PBEsol predicts that Rb<sub>2</sub>CaClI<sub>3</sub> (Immm) has an average electron effective mass of 0.34 mₑ.
r2SCAN gives ZrNbAl (P6<sub>3</sub>/mmc) a cell volume per atom of 18.8 Å³ per atom.